rhombohedral Re₅Sc₃W in R3̄m, rhombohedral by DFT-PBEsol -> net magnetic moment 0.00 μB per atom
cubic CoGeMo in F4̄3m, cubic by DFT (r2SCAN) -> net magnetic moment 0.33 μB per atom
RhSi in P63/mmc by DFT (r2SCAN) -> net magnetic moment 0.00 μB per atom
CsH2S3 in P1 by r²SCAN+rVV10 -> net magnetic moment 0.00 μB per atom